Calculated properties

Formula; Symmetry; System; Theory; Remark; Result
tetragonal CaLa₂Ga₃; No. 123; +2.4% strain along [001], no Poisson relaxation; DFT-PBEsol; without LO-TO splitting; highest-frequency Γ mode without LO–TO splitting 169 cm⁻¹
BaSrBi2S5; Cm; +1.2% shear strain between [100] and [010]; DFT-PBEsol; -; "wavenumber of the lowest-lying optical phonon at the Brillouin zone centre (negative if imaginary) 58.87 cm⁻¹; direction-averaged optical dielectric constant 9.726; n_avg (long-wavelength limit, mean over directions) 3.119"